Calculated properties

4H-silicon carbide (space group No. 186), B(C)-O(i) pair, 4H polytype, charge 0, spin 1/2, on the hexagonal site of C, about Cs symmetry, nucleus: C with 4 Si at 1.86 to 1.90 Å, 3.0 Å from the atom with the most spin, mean of 2 alike; r2SCAN on HSE06 geometries (remark: this charge is never the stable one); local spin population from Voronoi analysis: 0.034 electrons
diamond cubic Si (space group Fd-3m), N on Si's site next to Pt on Si's site, charge 0, spin 1/2, about C1 symmetry, nucleus: Si with 3 Si at 2.35 to 2.36 Å and 1 Pt at 2.37 Å, 2.37 Å from the atom with the most spin; r2SCAN on HSE06 geometries (remark: this charge is never the stable one); local spin population from Voronoi analysis: 0.182 electrons
monoclinic hafnia (space group No. 14), Ni(Hf) defect, charge +1, spin 1/2, about C1 symmetry, nucleus: Ni with 6 O at 1.84 to 2.06 Å, part of the defect, 1.95 Å from the atom with the most spin; r2SCAN on HSE06 geometries (remark: a lower, rearranged state exists; the ground state is unsure); local spin population from Voronoi analysis: -0.009 electrons
alpha-quartz silica (space group No. 154), Hf(Si)-V(O) pair, charge -1, spin 1/2, about C1 symmetry, nucleus: Si with 3 O at 1.68 Å and 1 Hf at 2.62 Å, 2.62 Å from the atom with the most spin; PBEsol on HSE06 geometries (remark: a lower, rearranged state exists); local spin population from Voronoi analysis: 0.168 electrons
beta-silicon nitride, Sb(N) defect, charge -1, spin 1/2, on the N site with 3 Si at a mean 1.74 Å, about Cs symmetry, nucleus: Si with 4 N at 1.73 to 1.74 Å, 4.59 Å from the atom with the most spin; HSE06 hybrid DFT (remark: this charge is never the stable one); local spin population from Voronoi analysis: 0.018 electrons; s-orbital spin population in the atom's PAW sphere: 0.006 electrons; p-orbital spin population in the atom's PAW sphere: 0.009 electrons; Nd↑ − Nd↓ in the atom's PAW sphere: 0.002 electrons
monoclinic HZO (HfZrO4) (space group No. 7), O(i) defect, polar orthorhombic phase, Hf and Zr in alternate (001) planes, charge -1, spin 1/2, about C1 symmetry, nucleus: Hf with 7 O at 2.06 to 2.22 Å, 2.07 Å from the atom with the most spin; r2SCAN on HSE06 geometries (remark: this charge is never the stable one); local spin population from Voronoi analysis: -0.009 electrons
zincblende SiGe (space group No. 216), Si(i) defect, an ordered alloy, charge -1, spin 1/2, about C1 symmetry, nucleus: Si with 4 Si at 2.35 to 2.46 Å and 1 Ge at 2.53 Å, part of the defect, 2.53 Å from the atom with the most spin; PBEsol on HSE06 geometries (remark: the state is in doubt; probably depends on the cell's size); local spin population from Voronoi analysis: 0.031 electrons